Q: What does r2SCAN give for W3Cr (Fm-3m)?
A: The ħω_p (intraband, unscreened) is 5.19 eV, the energy of the lowest-lying plasmon is 16.27 eV, the solar absorptance αs (opaque) is 37 %, the visible light transmittance of a 10 nm film is 16 % and the interband ε2 averaged over 800–2500 nm is 57.

Task: estimate the r2SCAN result for the barium lutetium oxide Ba2LuO4 (I4/mmm).
Answer: ħω_p (intraband, unscreened) 1.78 eV, minimum Drude plasma frequency over polarization directions 1.18 eV, energy of the lowest-lying plasmon 1.20 eV, width Δ(ħω) of the transparency band above the plasmon 0.26 eV, LSPR quality factor −ε′/ε″ (λ = 633 nm) 1.5 and solar absorptance αs (opaque) 74 %